AlB2-type MnB2: calculated and measured properties

Density
- calculated, r2SCAN+rVV10: 5.42 g/cm³
- calculated, r2SCAN: 5.38 g/cm³
- calculated, PBE: 5.54 g/cm³
- lab: 5.3 g/cm³ (hexagonal, 298 K)
- lab: 5.37 g/cm³ (X-ray density)

Formation energy
- calculated, HSE06: -0.213 eV/atom
- calculated, PBE: -0.3 eV/atom
- calculated, vdW-DF3-opt2: -0.312 eV/atom
- calculated, revPBE: -0.308 eV/atom
- calculated, AM05: -0.356 eV/atom
- calculated, PBE0: -0.215 eV/atom
- calculated, PBEsol: -0.318 eV/atom
- calculated, rVV10: -0.244 eV/atom
- calculated, MS2: -0.302 eV/atom
- calculated, HSEsol: -0.264 eV/atom
- calculated, B3LYP: -0.182 eV/atom
- calculated, LDA: -0.284 eV/atom
- calculated, r2SCAN+D3: -0.361 eV/atom
- calculated, r2SCAN: -0.336 eV/atom
- lab: -94.1 kJ/mol, or -0.325 eV/atom (formation enthalpy, hexagonal, 298.15 K)

Lattice thermal conductivity at 300 K
- calculated, r2SCAN: 80 W/(m K)
- lab: 10.2 W/(m K) (thermal conductivity)